Within PBEsol ΔSCF on r2SCAN+rVV10 geometries, an S atom (in CH3O3S; bonded to 3 O and C; accepting 2 H bonds from O) of the adsorbed product of the step OH* + MeSO3H → O3SMe* + H2O on surface-hydroxylated (0001) α-Al2O3 (areal density of bridging OH = 15.3 nm⁻²) (adsorbed at a surface density of 0.73 × 10¹⁴ per cm²) (remark: its lab check passed, but had no case like this; the product may have lower forms) is found to have a S 2p3/2 core-level binding energy (CLBE, from the surface's pre-adsorption vacuum level, aligned to one measured peak) of 172.41 eV.
Within RPBE ΔSCF on r2SCAN+rVV10 geometries, an S atom (in CH3S; bonded to C, and to 3 Mo of the surface) of reacted MeSH (split into CH3S (on Mo) and H (on Mo)) on p(2×1)-O/Mo(110) (0.5 ML, threefold hollow) (adsorbed at a surface density of 0.89 × 10¹⁴ per cm²) (remark: its lab check passed, but had no case like this; other products may be lower) is found to have a S 2p3/2 BE (vs. E_F, one-point calibration to experiment) of 162.37 eV.
An S atom (in a molecule with no bond to the surface; bonded to H and C; accepting an H bond from O) of intact adsorbed PhSH on α-cristobalite SiO2(101) with 4.9 single silanols per nm² (coverage 0.61 per nm²) was studied in PBEsol ΔSCF on r2SCAN+rVV10 geometries (remark: its lab check passed, but had no case like this), where its S 2p3/2 core-level binding energy (CLBE, from the surface's pre-adsorption vacuum level, aligned to one measured peak) equals 169.23 eV.
Within r2SCAN ΔSCF on r2SCAN+rVV10 geometries, an S atom (in CH3S; bonded to C, and to 2 Ru of the surface) of reacted MeSH (split into CH3S (on Ru) and H (on Ru)) on pristine RuAl (110) facet (adsorbed at a surface density of 1.00 × 10¹⁴ per cm²) (remark: its lab check passed, but had no case like this; other products may be lower) is found to have a S 2p3/2 BE (vs. E_F, one-point calibration to experiment) of 162.32 eV.